Formula, Symmetry, Case, Functional, Remark, Result, lab value
ordered Hf0.5Zr0.5C, No. 166, (10-14) face, r2SCAN, -, work function Φ 4.13 eV, -
CaAg3F6, C2/m, -, r2SCAN, -, largest local moment 0.35 Bohr magnetons; μ_0M_s 0.00 T; ferromagnetic stabilization energy relative to the lowest competing magnetic order -3.3 meV per magnetic atom, -
FeNi2Te, No. 63, -, r2SCAN, -, largest local moment 3.16 Bohr magnetons; μ_0M_s 0.78 T; spin polarization ratio at the Fermi energy (absolute value) 24 %; ferromagnetic stabilization energy relative to the lowest competing magnetic order 11 meV per magnetic atom, -
Ba2CdAs2, No. 59, -, r2SCAN, -, optical dielectric constant calculated with r2SCAN 9.54, -
Hf6Ge7Se7, No. 38, -, r2SCAN+rVV10, -, ρ_calc 9.18 g/cm³; energy relative to competing phases 85 meV atom⁻¹; atomisation energy per atom 5.33 eV/atom; density of states at the Fermi level 0.12 per eV per atom, -
Nb2Mo4PdHg5C4, P-3m1, -, r2SCAN, -, cell volume per atom 15.1 Å³ per atom, -
ordered Sr0.25Ca0.75Lu2O4, No. 6, (100) face, r2SCAN, -, γ_surf 1.26 J/m², -
NaSn6Ge24MoTe32, No. 1, -, HSE06, -, theoretical bandgap energy 0.35 eV, -
CaAlRhO4, Pnma, (111) surface, r2SCAN, may be polar, γ_surf 1.96 J/m², -
K2LiYH6, No. 225, -, r2SCAN, -, cell volume per atom 15.6 Å³ per atom, -
Mg2TlSn2As5, No. 1, (10-1) face, r2SCAN+rVV10, may be polar, γ_surf 0.77 J/m², -
CrB-type NbB, Cmcm, -, r2SCAN, -, enthalpy of formation -0.85 eV/atom, -
La3C12As2, No. 164, -, r2SCAN+D4, -, cell volume per atom 14.3 Å³ per atom, -
Zr6Sn3C4, No. 194, (0001) face, r2SCAN, -, γ_surf 0.70 J/m², -
Zr2SnO6, P42/mnm, -, r2SCAN, -, total magnetic moment per atom 0.00 μB per atom, -
BaO6, No. 12, -, r2SCAN+rVV10, -, total magnetic moment per atom 0.00 μB per atom, -
V5Si14, No. 5, -, r2SCAN, -, enthalpy of formation -0.19 eV/atom, -
CaAl2Si2-type BaMg2As2, -, -, HSE06, -, hole Fermi surface complexity factor (HSE06) 1.1; mh* in the lightest direction (HSE06) 0.50 mₑ; mh* in the heaviest direction (HSE06) 0.74 mₑ; smallest HSE06 direct gap between the top two valence bands near the band edge 0.04 eV; assured hole Fermi surface complexity factor (HSE06) 1.1; assured hole DOS mass mdh calculated with the HSE06 hybrid functional 0.61 mₑ, -
Mn2Sc3AlO8, No. 212, (100) face, r2SCAN+U, -, γ_surf 1.29 J/m², -
BaB3N4H, No. 62, -, r2SCAN, -, total magnetic moment per atom 0.00 μB per atom, -
Tc3Si, P42/n, -, r2SCAN, -, enthalpy of formation -0.30 eV/atom, -
Co2MnGe, No. 44, -, r2SCAN, -, cell volume per atom 12.2 Å³ per atom, -
Ba2Mg4Mn2Rh3Pd4, No. 166, -, r2SCAN+rVV10, -, enthalpy of formation -0.50 eV/atom, -
Ca2LaSbO6, No. 14, -, r2SCANh, without LO-TO splitting, maximum zone-center phonon frequency (no LO-TO splitting) 710 cm-1, -
Mn4NiSb4, I4/m, -, r2SCAN, -, largest local moment 3.77 Bohr magnetons; μ_0M_s 0.00 T; spin polarization ratio at the Fermi energy (absolute value) 0.00 %; ferromagnetic stabilization energy relative to the lowest competing magnetic order -48 meV per magnetic atom, -
CsH, No. 221, -, HSE06, -, theoretical bandgap energy 3.65 eV, CsH (Fm-3m): band gap 4.4 eV (at zero pressure)
CsRh48Te8, No. 111, -, r2SCAN+rVV10, -, shear modulus G 56 GPa; tensile modulus 136 GPa, -
Pt2ZnAl, No. 4, (010) face, r2SCAN+rVV10, -, γ_surf 1.73 J/m², -
CsAlO(TeO3), No. 62, neutral oxygen vacancy (VO), r2SCAN, -, ΔM_tot per vacancy 0.00 Bohr magnetons, -
RbKNaTlF6, No. 4, -, r2SCAN, -, self-trapping energy of the electron polaron 1.63 eV; self-trapped electron level depth 3.65 eV; EST (electron localised on a metal or metalloid) 1.63 eV, -
Na2Mn2Si2O7, No. 14, -, r2SCAN+U, -, total magnetic moment per atom 0.00 μB per atom, -
open-framework Si (Si24), -, -, a fit to the RPA's screening (on r2SCAN's bands), -, screening parameter 1.18 Å⁻¹, -